HSE06-D3(BJ)//r2SCAN+rVV10 run on fluorinated α-Al2O3(0001), with 10.2 F per nm², ligand transfer F* + SiCl3(CH3) → Cl* + SiFCl2(CH3), which hands Cl to a top Al atom (originally bonded to 2 O and 2 F), 1.37 nm² cell (remark: r2SCAN+rVV10 missed its lab check on barriers; the barrier may be largely the molecule's release from another site; the starting site has a lower form) finished: Ea from the adsorbed state = 0.57 eV, transition state energy with respect to the separated reactants = 0.01 eV, barrier for the reverse step, starting from the adsorbed products = 0.59 eV
r2SCAN on HSE06 geometries run on Si, germanium–tellurium complex (GeSi–TeSi), charge +1, spin 1/2, about C3v symmetry, nucleus: Si with 4 Si at 2.35 to 2.36 Å, 8.17 Å from the atom with the most spin, mean of 6 alike (remark: probably depends on the cell's size; sensitive to the k-mesh; the isotropic part lacks core polarization) finished: ²⁹Si isotropic hyperfine coupling constant = -16.3 MHz, silicon-29 dipolar hyperfine coupling constant (A∥ − A_iso)/2 = -0.26 MHz
DFT (r2SCAN) run on Ga2O3 (amorphous), Ga atom (bonded to 5 O at 1.87 to 2.09 Å) (the lower in coupling of 2 such), defect-free quenched configuration #6 (remark: such values missed their lab check; a learned potential made the glass) finished: ⁷¹Ga quadrupole coupling constant (C_Q) = -26.9 MHz, quadrupolar asymmetry parameter ηQ = 0.54
r2SCAN ΔSCF on r2SCAN+rVV10 geometries run on amorphous HfO2 surface at a coverage of 6.7 OH per nm², N atom (bonded to 2 C and Zr, and to Hf of the surface) of intact adsorbed ZrCp(NMe2)3, adsorbate coverage of 0.84 per nm² (remark: not checked against measurements; one small patch, and a learned potential made the glass; a bond of the surface opens) finished: N 1s core-level binding-energy shift relative to N bonded to 2 C and Zr in gaseous ZrCp(NMe2)3, averaged over 3 such atoms = -0.23 eV, initial-state part of the N 1s shift (relative to N bonded to 2 C and Zr in gaseous ZrCp(NMe2)3, a mean over 3 such atoms) = 0.58 eV, final-state (screening) part of the N 1s shift (relative to N bonded to 2 C and Zr in gaseous ZrCp(NMe2)3, a mean over 3 such atoms) = -0.81 eV